DFT results

crystal & symmetry & system & functional & remark & result \\
\hline
AlN4Sc2Y & R-3m & -1.6% biaxial strain in the (10-10) plane & DFT-HSE06 & - & frequency of the lowest Γ-point optical mode (negative values denote imaginary frequencies) 141.5 cm⁻¹ \\
CdPb3S2Se2 & R3m & -4.5% uniaxial strain along [11-20] & DFT-r2SCAN & - & frequency of the lowest Γ-point optical mode (negative values denote imaginary frequencies) 31.67 cm⁻¹ \\
elemental silicon-III & - & at 3 GPa & DFT-r2SCAN & - & frequency of the lowest Γ-point optical mode (negative values denote imaginary frequencies) 172.1 cm⁻¹ \\
GaIr2Ni & P4/mmm & - & DFT-r2SCAN & - & frequency of the lowest Γ-point optical mode (negative values denote imaginary frequencies) 74.02 cm⁻¹ \\
In2SnSe5 & P1 & - & PET-MAD-S 1.6 (machine-learned potential) & - & frequency of the lowest Γ-point optical mode (negative values denote imaginary frequencies) 33.01 cm⁻¹ \\
Y3Fe2Zn & P4/mmm & - & HISS & doubtful & frequency of the lowest Γ-point optical mode (negative values denote imaginary frequencies) 79.11 cm⁻¹ \\
BeMgP4Si2 & I-4 & - & DFT-r2SCAN & - & frequency of the lowest Γ-point optical mode (negative values denote imaginary frequencies) 150.6 cm⁻¹; lattice thermal conductivity (κ_xx + κ_yy + κ_zz)/3 at 300 K 36.32 W/mK; lattice thermal conductivity perpendicular to the c axis at 300 K 36.16 W/mK; c-axis component of the lattice thermal conductivity tensor at 300 K 36.63 W/mK; orientation-averaged phonon thermal conductivity at 300 K for isotopically pure material 37.36 W/mK \\
Hf3ZrO8 & C2/m & - & DFT-PBEsol & - & frequency of the lowest Γ-point optical mode (negative values denote imaginary frequencies) 78.90 cm⁻¹ \\
NiRh2Ti & P4/mmm & - & DFT-HSE06 & - & frequency of the lowest Γ-point optical mode (negative values denote imaginary frequencies) 175.3 cm⁻¹ \\
Co7Al & Fm-3m & +1.5% uniaxial strain along [001] & DFT-r2SCAN & - & frequency of the lowest Γ-point optical mode (negative values denote imaginary frequencies) 129.8 cm⁻¹ \\
ordered Ge0.7Si0.3 & R3m & - & GFN1-xTB (tight binding) & - & frequency of the lowest Γ-point optical mode (negative values denote imaginary frequencies) 42.70 cm⁻¹ \\
CoAg5 & Cmmm & - & DFT-r2SCAN & not the ground state & frequency of the lowest Γ-point optical mode (negative values denote imaginary frequencies) 81.51 cm⁻¹ \\
AgK3O2Rb2Te & Pmm2 & +3% biaxial strain in the (100) plane, other dimensions held & DFT-PBEsol & - & frequency of the lowest Γ-point optical mode (negative values denote imaginary frequencies) 46.14 cm⁻¹; one-third of the trace of the high-frequency dielectric tensor 3.443; directionally averaged long-wavelength refractive index 1.856 \\
F4InKRb2 & Pm & - & DFT-r2SCAN & - & frequency of the lowest Γ-point optical mode (negative values denote imaginary frequencies) -145.6 cm⁻¹; one-third of the trace of the high-frequency dielectric tensor 2.546; directionally averaged long-wavelength refractive index 1.595 \\
LaRh2B2O & I4/mmm & +1.5% shear strain between [110] and [001] & PET-MAD-S 1.6 (machine-learned potential) & - & frequency of the lowest Γ-point optical mode (negative values denote imaginary frequencies) 99.90 cm⁻¹ \\
NbS2F2 & P-1 & at 1 GPa & HSE06+D3(BJ) & - & frequency of the lowest Γ-point optical mode (negative values denote imaginary frequencies) 126.0 cm⁻¹ \\